DFT results

crystal & space group & functional & cell volume per atom [Å³ per atom] \\
\hline
triclinic Fe$_{11}$Ti$_5$O$_{24}$ & #1 & r²SCAN+U & 10 \\
monoclinic Ag$_3$Au$_2$Zn$_4$ & #12 & DFT-r2SCAN & 16 \\
KAg2PtF8 & P-1 & DFT-r2SCAN & 15 \\
orthorhombic La$_3$PdZn$_3$ & #44 & DFT-r2SCAN & 25 \\
tetragonal Mg$_4$Ag$_3$Ga & #123 & DFT-r2SCAN & 18 \\
tetragonal ZrTa$_2$Pd$_9$ & #139 & DFT-r2SCAN & 15 \\
tetragonal ScAu$_2$Al$_2$ & #129 & DFT-r2SCAN & 19 \\
Ac3Cu2GaO9 & P-3m1 & DFT-r2SCAN & 12 \\
monoclinic K$_2$BiPuSe$_4$ & #10 & r²SCAN+rVV10 & 30 \\
rhombohedral Sc$_4$Ir$_2$Ga & #166 & DFT-r2SCAN & 19 \\
trigonal In$_2$GeF$_6$ & #164 & DFT-r2SCAN & 16 \\
orthorhombic W$_{13}$Mo$_3$ & #38 & DFT-r2SCAN & 16 \\